Calculations on Mg4CdO5 (I4/m) with HSE06 with spin-orbit coupling where it matters, over all directions yield an effective mass of electrons of 0.33 m_e.
Calculations on trigonal Ni3Al2Si (P-3m1) with r2SCAN yield a formation energy from the elements of -0.59 eV/atom.
Calculations on monoclinic Na4Pd2Pt2InGa (P2/m) with r2SCAN yield a formation energy from the elements of -0.36 eV/atom.
Calculations on rhombohedral LiNO3 (R-3c) with DD-r2SCANH yield a DD-r²SCANH E_g(min. direct) − E_g(fundamental) of 0.42 eV.
With HSEsol, we obtain for tetragonal Zn3BeS4 (I-42m) a formation energy from the elements of -1.03 eV/atom.
Experimentally, Ta (Im-3m) has a mean surface energy of 2.5 J/m² (at the melting point). Calculations on the cubic Ta (310) surface (Im-3m) with r2SCAN yield a surface energy of 2.75 J m-2.
With DD-r2SCANH with spin-orbit coupling, we obtain for monoclinic Li4Ca3Ge2N6 (C2/m) a DD-r²SCANH E_g(min. direct) − E_g(fundamental) of 0.00 eV.
Calculations on hexagonal Ti4Au3TlC2 (P-6m2) with r2SCAN+rVV10 yield a crystal density of 11.09 g/cm3, a decomposition energy ΔE_d (compound minus competing phases) of 62 meV per atom, a crystal binding energy relative to isolated atoms of 5.47 eV/atom and a Fermi-level density of states of 0.39 per eV per atom.
Calculations on CaLaAsTe (F-43m) with r2SCAN+rVV10 yield a formation energy from the elements of -1.82 eV/atom.
Calculations on the orthorhombic Sr3PtBi2 (102) surface (Pnma) with r2SCAN+rVV10 yield a surface energy of 0.77 J m-2.
Measurements on CoCr2O4 (Fd-3m) find a formation enthalpy of -1432.2 kJ/mol (spinel, 298 K). Calculations on cochromite (CoCr2O4) with r2SCAN yield a formation energy from the elements of -2.13 eV/atom.
With r2SCAN+U, we obtain for triclinic LuBi3O6 (P-1) a crystal density of 8.71 g/cm3 and a decomposition energy ΔE_d (compound minus competing phases) of 64 meV per atom.